The $\mathrm{Ti_{Ta}}$ defect in TaIr$_{5}$Al$_{4}$ [P4/mmm] (1 out of 4) was studied in MS-B86bl (remark: doubtful: it includes the strain energy of another functional's geometry), where its substitution energy equals -0.31 eV.

a (001)-oriented Ta$_{5}$Nb$_{2}$ surface [I4/mmm] (slab thickness = 11.5 Å) was studied in DFT (PBEsol), where its vacuum work function equals 3.74 eV.

The $\mathrm{Tl_{In}}$ defect (3-fold site) in In$_{2}$S [R$\bar{3}$m] (1 out of 16) was studied in r2SCAN+SOC, where its N(E) within ~0.4 eV of E$_{F}$ equals 0.314 states/eV per atom.

Within hybrid DFT (HSE06), NbRu$_{2}$Fe [P4/mmm] is found to have a N(E) within ~0.2 eV of E$_{F}$ of 0.249 states/eV per atom, a DOS spin polarization near E$_{F}$ of -19.30 % and a largest local magnetic moment (spin contribution) of 3.669 μB.